Computed values

At the r2SCAN+rVV10 level, non-crystalline Ge–Si–Te (11 at.% Ge, 23 at.% Si and 66 at.% Te) (remark: a learned potential made the glass; this method failed its lab check; its conductivities tend to be low) shows a Allen-Feldman thermal conductivity at 300 K of 0.116 W/(m K) and a thermal diffusivity at 300 K of 0.105 mm²/s.
According to r2SCAN+rVV10, non-crystalline Hf-La-Si-O-N (cation ratio Hf:La:Si = 76:16:8, N/(N+O) = 0.44) (remark: a learned potential made the glass; this method failed its lab check; its conductivities tend to be low) has a Allen-Feldman thermal conductivity at 300 K of 0.724 W/(m K) and a thermal diffusivity at 300 K of 0.317 mm²/s.